First-principles data

the reaction RhF6(g) + 3 [AlH(CH3)2]2(g) → Rh(s) + 1/2 Al(CH3)3(g) + 5 Al(CH3)2F(g) + 1/2 Al(CH3)F2(g) + 3 H2(g) by CCSD(T) with measured sublimation enthalpies → reaction enthalpy at 298 K -17.58 eV
a-InGaZnO4 (cooling rate 3 K/ps), O atom (bonded to 1 Ga and 2 Zn at 1.90 to 1.96 Å), melt-quench model no. 6, without defects by LAK on r2SCAN geometries (remark: such values missed their lab check; a learned potential made the glass) → ¹⁷O quadrupolar coupling constant C_Q 4.54 MHz
monoclinic HfO2 (P21/c), Mg on Hf's site next to interstitial Li, charge -1, atom: Mg with 6 O at 2.01 to 2.31 Å and 1 Li at 2.30 Å, part of the defect by r2SCAN → ground-state Bader charge of Mg 1.69 e
reaction Mo(CH2CHCH2)Cp(CO)2* → Mo(CH2CHCH2)Cp(CO)* + CO* on Mo(321) precovered with 10.8 O per nm², slab area 1.67 × 10⁻¹⁴ cm² per cell by rev-vdW-DF2 (remark: the barrier may be far too high, as the path may not begin at the reactant's lowest pose; the saddle has no imaginary mode on a rigid slab) → length of the breaking Mo-C bond in the transition state 3.37 angstrom, transition-state net Bader charge of the adsorbate -2.12 e, change in forward activation energy on including zero-point energy -0.17 eV
the aqueous conversion of [Co(C9H6NO)(H2O)4]⁺ (octahedral, quartet, ligand bound by 1 phenolic O and 1 ring N) to [Co(C9H6NO)(H2O)3]⁺ (trigonal bipyramidal, quartet, ligand bound by 1 phenolic O and 1 ring N), balanced by liquid water; ligand, in any protonation state: 8-hydroxyquinolinate by PBE0-D3(BJ)/SMD//B3LYP-D4 with no outer waters (remark: not checked against measurements) → Gibbs energy change under standard-state conditions at 25 °C 8.8 kJ mol⁻¹
hydrogen loss from adsorbed HCHO (HCHO* → HCO* + H*) on the Ru(0001) slab carrying 1.9 preadsorbed C5H4Me groups per nm², slab area 1.59 × 10⁻¹⁴ cm² per cell by RPBE//rev-vdW-DF2 → activation energy from the adsorbed reactant 0.04 eV
IrSi (Pnma), dissolved Pt, rich limits set by the pure elements or spontaneous vacancies, ignoring other compounds by r2SCAN (remark: not checked against measurements) → equilibrium E_a for interstitial diffusion from the ground-state site, Ir-rich 3.80 eV, equilibrium E_a for interstitial diffusion from the ground-state site, Si-rich 5.26 eV
hydroxyl-covered monoclinic ZrO2(-111) with a bridging OH density of 4.5 × 10¹⁴ cm⁻², C atom (bonded to 2 H, C and Ga; C-C 1.52 Å, C-Ga 2.03 Å) of intact adsorbed GaEt3, 0.75 nm⁻² coverage by r2SCAN+rVV10 (remark: a bond of the surface opens) → r(C-H) 1.10 angstrom, z − z(top heavy atom of the adsorbate-free surface) 1.1 angstrom